Calculated properties

- SiV2MoO10 (space group P-4): PBE+D3(BJ) bulk modulus B_0 36 GPa
- ordered Ta0.75Nb0.25 (space group Fm-3m): MACE-MPA-0 (machine-learned potential) bulk modulus B_0 186 GPa